DFT results

ωB97M-V//ωB97X-D3(BJ) predicts that gaseous Ti(CF3)4 (name: tetrakis(trifluoromethyl)titanium) has a F 2p character of the orbital vacated on vertical ionization of 46 %, a C 2p character of the orbital vacated on vertical ionization of 27 %, a Ti 4s character of the orbital vacated on vertical ionization of 13 %, a C 2s character of the orbital vacated on vertical ionization of 9 %, a proportion of the orbital vacated on vertical ionisation lying outside the occupied shells of the free atoms of 4 % and an RMS radius of the orbital vacated by vertical ionization of 2.4 Å.